Computed values

At the PBEsol level, orthorhombic S3 Sr1 (Aea2, #41) (+2.4% biaxial strain in the (001) plane, other dimensions held) (remark: doubtful: two programs disagree under PBEsol) shows a mean electron effective mass of 0.69 electron masses.
According to r2SCAN, tetragonal Fe2 Ni1 Pt1 Sn4 Ta4 (I$\bar{4}$, #82) has a mean electron effective mass of 0.81 electron masses.
According to GLLB-SC, Mg2Cd8S6TeSe3 (Pm) (at 2 GPa) has a mean electron effective mass of 0.17 electron masses.
At the PBEsol level, Be2Si2P3Bi (C2) shows a mean electron effective mass of 0.22 electron masses.
At the r2SCAN+rVV10 level, SiTe (Cmc21) (+1.5% uniaxial strain along [001], other dimensions held) shows a mean electron effective mass of 0.23 electron masses.
At the HSE06 level, monoclinic Al4 As3 Cd1 Sb1 Se1 (Pm, #6) (+1.5% biaxial strain in the (100) plane) shows a mean electron effective mass of 0.12 electron masses.
According to PBEsol, rhombohedral ordered Na$_{0.8}$Li$_{0.2}$I (R$\bar{3}$m, #166) (+1% biaxial strain in the (11-20) plane) has a mean electron effective mass of 0.26 electron masses.
At the PBEsol level, monoclinic As3 Ga2 K2 (P2$_1$/c, #14) shows a mean electron effective mass of 0.16 electron masses.
According to PBEsol+D3, triclinic C$_8$H$_{14}$O$_4$ (P1, #1) (at 1.5 GPa) (remark: doubtful) has a mean electron effective mass of 6.15 electron masses.
According to GLLB-SC, trigonal Br2 Cl4 Ge3 (P$\bar{3}$m1, #164) has a mean electron effective mass of 0.59 electron masses.
At the optB88-vdW level, K3SeO4F (P-43m) shows a mean electron effective mass of 0.60 electron masses.
According to r2SCAN, cubic Mg6 S8 Ti1 (Fm$\bar{3}$m, #225) has a mean electron effective mass of 1.28 electron masses.
At the HSE06 level, orthorhombic Mg1 O4 Sc2 (Cmce, #64) (on the lattice of MgLu2O4) shows a mean electron effective mass of 1.14 electron masses.
When Ar (solid, Fm-3m) is measured, the electron mass is 0.5 m_e (from Wannier series of Xe impurity, impurity exciton spectra). According to optB86b-vdW, hexagonal close-packed Ar has a mean electron effective mass of 0.61 electron masses.
According to HSE06, tetragonal Al1 Au2 B1 Se4 (I$\bar{4}$, #82) has a mean electron effective mass of 0.12 electron masses.
According to PBEsol, triclinic B1 Cs1 F2 H2 (P1, #1) has a mean electron effective mass of 0.92 electron masses.